Mn<sub>3</sub>Pt<sub>7</sub> in C2/m (spins ferromagnetic) was studied in GGA-PBEsol, where its density of states within about 0.4 eV of the Fermi level equals 0.868 states/eV per atom, its spin polarisation near the Fermi level equals 37.53 % and its largest spin moment on one atom equals 3.703 μB.
Within r²SCAN, PdAuCu<sub>2</sub>In<sub>8</sub> in I4/mmm is found to have a density of states within about 0.4 eV of the Fermi level of 0.348 states/eV per atom.
Within HSEsol, WTa<sub>3</sub>Se<sub>8</sub> in P-6m2 is found to have a density of states within about 0.4 eV of the Fermi level of 0.395 states/eV per atom.
SrCuMnGe<sub>2</sub> in C2 was studied in DFT-LDA (remark: not the ground state), where its density of states within about 0.4 eV of the Fermi level equals 0.600 states/eV per atom, its spin polarisation near the Fermi level equals -13.07 % and its largest spin moment on one atom equals 2.834 μB.
Lu<sub>8</sub>Fe<sub>2</sub>InGa<sub>5</sub> in I4/mmm was studied in AM05, where its density of states within about 0.4 eV of the Fermi level equals 0.606 states/eV per atom.
Hf<sub>5</sub>In<sub>11</sub> in P4mm (on the lattice of Ti5In11) was studied in mBEEF, where its density of states within about 0.4 eV of the Fermi level equals 0.358 states/eV per atom.
Nb<sub>4</sub>Mn<sub>4</sub>Ni<sub>4</sub>Al<sub>3</sub>Ga in P-43m was studied in WC, where its density of states within about 0.4 eV of the Fermi level equals 0.845 states/eV per atom.
Al9Tl3N2 in P-3m1 was studied in HSEsol, where its density of states within about 0.4 eV of the Fermi level equals 0.299 states/eV per atom.